Simulation summary

compound & space group & system & theory & remark & result \\
\hline
SiC2O4 & C2/c & - & rVV10 & doubtful & hole eff. mass (directional harmonic avg.) 3.456 m0 \\
Ga1 S3 Sb3 Se3 & R3 & - & LDA & - & hole eff. mass (directional harmonic avg.) 2.269 m0 \\
Al3 Mo2 & Fdd2 & at the lattice parameters of Nb$_2$Al$_3$ & PBEsol+DMFT & - & theoretical band gap 0.00 eV \\
NiP2O6 & C2/m & - & PBEsol & doubtful & density ρ 3.259 g/cc; unit-cell edge length c 8.532 Å; lattice parameter β (conventional cell) 93.71 deg \\
AlGaSeS & Pm & - & HSE06+D3 & - & volume per atom 23.8 A^3/atom \\
Ba2 Cl1 H3 & P$\bar{3}$m1 & - & LAK & - & effective mass of electrons 0.57 m0 \\
Y2GaGe & Amm2 & - & PBEsol & - & mean density of states in a window of roughly ±0.2 eV centred on E$_F$ 0.665 states/eV per atom; mean Fermi velocity ⟨v$_F$⟩ 3.355 10⁵ m/s; Voigt–Reuss–Hill shear modulus 57.27 GPa; Young's modulus (Voigt–Reuss–Hill average) 139.2 GPa; free-carrier plasma energy averaged over all directions 3.280 eV; product of resistivity and electron mean free path, averaged over directions 17.62 10⁻¹⁶ Ω m² \\
ZnGa2SnN4 & I-4 & - & RPA@r²SCAN & - & formation energy from the elements -0.35 eV/atom \\
half-Heusler TiCoSb & F$\bar{4}$3m & under uniaxial strain of -2% in the [110] direction & r²SCAN & - & E(ε) − E(0) 4.385 meV/atom; uniaxial stress σ (positive in tension) -4.204 GPa \\
ZnAl4Si & I41/amd & - & LDA & doubtful: it includes the strain energy of another functional's geometry & formation energy from the elements 0.09 eV/atom \\
Au1 Cu6 Ge1 & P$\bar{6}$m2 & - & MACE-MPA-0 (machine-learned potential) & - & Voigt–Reuss–Hill shear modulus 37.25 GPa; Young's modulus (Voigt–Reuss–Hill average) 102.2 GPa; elastic stiffness c11 188.8 GPa; elastic stiffness c12 115.1 GPa; elastic stiffness c13 96.28 GPa; elastic stiffness c33 197.3 GPa \\
Ir1 Na1 S2 & P$\bar{3}$m1 & - & PBEsol & - & effective mass of electrons 0.37 m0 \\